DFT results

bare Mo(110), surface Mo atom (bonded to 14 Mo; 2.1 Å below the surface's top heavy atom; one of 16 alike) by r²SCAN on r²SCAN+rVV10 geometries → Bader atomic charge q(Mo) in the electronic ground state 0.07 e, final-state Bader charge of Mo, including the core-hole charge -0.44 e